Computed values

Task: estimate the HSE result for NiAs-type AlAs (P63/mmc) (+1% biaxial strain in the (0001) plane).
Answer: density of states within about 0.2 eV of the Fermi level 0.131 states/eV per atom, energy relative to the unstrained cell 1.722 meV/atom and mean in-plane stress, positive in tension 1.664 GPa